| Crystal | Symmetry | System | Functional | γ_surf [J m⁻²] |
|---|---|---|---|---|
| Al₈CoSc₂ | #123 | (113) surface, top layer 2 Al, then ScAl | r²SCAN | 1.56 |
| PdY₃ | #62 | (001) surface, top layer Pd, then Y | r²SCAN | 1.15 |
| NiAs-type molybdenum mononitride | #194 | (0001) surface, top layer a half layer of N, then Mo | r²SCAN | 2.72 |
| VAlInF₆ | #149 | (11-20) surface, top layer F, then F | r2SCAN+U | 0.58 |
| Ba₃Sb₂O₆ | #2 | (001) surface, top layer Ba, then Sb | r²SCAN | 0.17 |
| ZnRh₄Sc₃ | #166 | (0001) surface, top layer a half layer of Zn, then Rh | r²SCAN | 2.02 |
| Ca₄N₂S | #63 | (130) surface, top layer CaS, then 2 Ca | r²SCAN | 0.62 |
| RhGaSr₃O₆ | #167 | (10-11) surface, top layer a half layer of Rh, then O | r²SCAN | 1.47 |
| NdK₂P₂S₇ | #14 | (10-2) surface, top layer K, then S | r2SCAN+rVV10 | 0.19 |
| Sc₇CoI₁₂ | #148 | (10-10) surface, top layer I, then I, I (out of ScI), Sc (out of ScI), I, Sc, I, I, Sc and CoSc | r2SCAN+rVV10 | 0.23 |
| dimolybdenum carbide (Mo₂C) | #58 | (010) surface, top layer Mo, then C | r²SCAN | 3.10 |
| Hf2Ag | I4/mmm | (101) surface, ending in half a plane of Ag over Hf | r²SCAN | 2.07 |
| SnHgAg₂S₄ | #121 | (001) surface, top layer a half layer of Ag, then 2 S | r2SCAN+rVV10 | 0.39 |
| bismuth tantalate (BiTaO₄) | #52 | (101) surface, top layer Bi, then O | r²SCAN | 0.91 |
| GdAl | Pbcm | (100) surface, ending in Al over Gd | r²SCAN | 1.19 |
| dicobalt boride (Co₂B) | #140 | (211) surface, top layer B, then Co | r²SCAN | 2.61 |
| Mo₂Gd₂C₃ | #12 | (001) surface, top layer Mo, then C | r²SCAN | 1.66 |
| ordered Hg₀.₅Cd₀.₅Te | #8 | (010) surface, top layer HgCdTe₂, then HgCdTe₂ | r2SCAN+rVV10 | 0.31 |
| calcium arsenide (Ca₃As₂) | #164 | (10-11) surface, top layer Ca, then As | r2SCAN+rVV10 | 0.67 |
| Ruddlesden-Popper Mn₂Sr₃O₇ | - | (001) surface, top layer O, then Sr | r2SCAN+U | 0.63 |
| Ba₂O | #129 | (001) surface, top layer Ba, then O | r2SCAN+rVV10 | 0.24 |
| Bi₂LaSrS₆ | #14 | (001) surface, top layer Bi (out of BiS), then S, S (out of BiS) and Sr | r2SCAN+rVV10 | 0.81 |
| Al₂Ba₃Si₂ | #71 | (013) surface, top layer Ba, then Al | r²SCAN | 0.72 |
| Cu5O2(PO4)2 | P-1 | (001) surface, ending in 2 O over Cu | r²SCAN | 0.46 |
| hexagonal lanthanum(III) bromide | - | (11-20) surface, top layer Br, then Br | r2SCAN+rVV10 | 0.26 |
| TaFeCoGa | F-43m | (110) surface, ending in TaFeCoGa over TaFeCoGa | r²SCAN | 2.33 |
| ordered CoGa₀.₅Al₀.₅ | #123 | (001) surface, top layer a half layer of GaAl, then 2 Co | r²SCAN | 2.60 |
| MgCaSrSbP | #36 | (100) surface, top layer MgCaSrSbP, then MgCaSrSbP | r2SCAN+rVV10 | 1.01 |
| Mn4GaAl3 | Pmmm | (112) surface, ending in Mn4GaAl3 over Mn4GaAl3 | r²SCAN | 1.50 |
| ordered SrSn₀.₅Ge₀.₅ | #11 | (001) surface, top layer Sr, then Sn | r²SCAN | 0.81 |
| CuBaSi | #198 | (100) surface, top layer Cu, then Ba | r²SCAN | 0.77 |
| Sc7GeS5 | Cmcm | (001) surface, ending in half a plane of S over Sc, S and Sc | r²SCAN | 1.09 |